First-principles data

* gas-phase ion-pair formation e⁻ + LaEt2(OH) → LaEt2⁺ + OH⁻ + e⁻: CCSD(T)//ωB97X-D3(BJ) (remark: not checked against measurements) thermochemical threshold energy at 0 K 8.26 eV
* 2H-WSe2:Tc (P63/mmc, [Tc] = 6.7×10²⁰ cm⁻³, 4.17% of W sites), bulk layered material, dopants in the neutral charge state, periodically repeated, pristine-host r2SCAN+rVV10 cell, C2v (mm2) point symmetry at the dopant site, without SOC: r2SCAN on r2SCAN+rVV10 geometries (remark: not checked against measurements; another form is close in energy, and other methods may prefer it) shift of the valence band edge on doping (aligned at the host's cores) -0.041 eV, spectral weight kept by the valence band edge 94 %, share of the valence band edge on Tc 5.1 %, spin splitting of the valence band edge (minority minus majority) 0.046 eV, shift of the conduction band edge on doping (aligned at the host's cores) -0.021 eV, spectral weight kept by the conduction band edge 83 %
* a free-standing (110) film of 6 cation layers cut from rutile (P42/mnm) TiO2, 2×1 cell, bare, doped with 2 Gd for Ti and 1 O vacancy per 38 Å² cell, dopants in the second cation layer: r2SCAN+rVV10 (remark: not checked against measurements) solution energy (taking up bixbyite Gd2O3 and giving off rutile TiO2) 0.586 eV per Gd, change on doping in the vacuum-level step (face near the dopants minus far face) 0.28 eV
* a-In2O3, hydroxyl's O at interstitial H (charge +1): HSE06 on r2SCAN geometries (remark: such values missed their lab check; a learned potential made the glass; some sites aren't minima in HSE06; some sites include a lasting rearrangement of the glass) size of the quadrupole coupling C_Q of ¹⁷O (mean over 29 sites) 5.20 MHz, size of the quadrupole coupling C_Q of ¹⁷O (lowest of 29 sites) 2.82 MHz, size of the quadrupole coupling C_Q of ¹⁷O (highest of 29 sites) 6.74 MHz, scatter (1σ) of the size of the quadrupole coupling C_Q of ¹⁷O (over 29 sites) 0.92 MHz, size of the quadrupole coupling C_Q of ¹⁷O (mean over the 6 sites where it's bonded to 2 In) 5.40 MHz, size of the quadrupole coupling C_Q of ¹⁷O (mean over the 22 sites where it's bonded to 3 In) 5.17 MHz
* amorphous Ta2O5 with an areal OH density of 4.7 groups/nm², reaction O-H* + Ta(NtBu)(NEt2)3 → O-Ta(NtBu)(NEt2)2* + HNEt2 (first ligand exchange), 1.27 nm² slab cell: rev-vdW-DF2//r2SCAN+rVV10 (remark: not checked against measurements; one patch of a glass that a learned potential made) adsorption energy before reaction (negative if bound) -1.43 eV, reaction energy (from the separated reactants to the separated products) -1.71 eV, reaction energy (from the separated reactants to the separated products, at the best site found) -1.83 eV, reaction energy (from the separated reactants to the adsorbed products, before desorption) -2.35 eV, desorption energy of the gaseous product 0.64 eV
* the reaction HfCpNCl2* → HfNCl2* + (Cp)* on Hf/N-terminated HfN(100): harmonic transition-state theory on r2SCAN+rVV10//rev-vdW-DF2 (remark: the same calculation in rev-vdW-DF2 missed its lab check on barriers; the saddle is mainly another motion than the bond's breaking) log10 of the forward rate constant in s⁻¹ (200 °C) -6.6, log10 of the forward rate constant in s⁻¹ (300 °C) -3.0, log10 of the forward rate constant in s⁻¹ (400 °C) -0.4, log10 of the backward rate constant in s⁻¹ (300 °C, per site at unit coverages) -5.5
* Si-site Au complexed with H in the vicinity of the Si(001)–SiO2 interface, distance from interface 1 into the Si: 3.6 Å: HISS (remark: one site in one model; not checked against measurements) passivation reaction energy (negative if exothermic) exchanging atoms with H2 molecules (Fermi level at mid-gap of Si) -0.26 eV
* α-cristobalite SiO2(101) with 4.9 single silanols per nm², band of the antisymmetric Si-Cl stretch of Cl bonded to Si (3 modes per cell) at the reacting site after the step O-SiMe3* + Si2Cl6 → O-Si(SiCl3)Cl2* + SiMe3Cl (earlier: SiMe3(NMe2) binds at O-H and loses NMe2 as HNMe2; SiCl3 = trichlorosilyl), 1.6 nm² cell: rev-vdW-DF2 (remark: such values missed their lab check in r2SCAN+rVV10; the product may have lower forms) harmonic wavenumber (intensity-weighted mean) 574 cm-1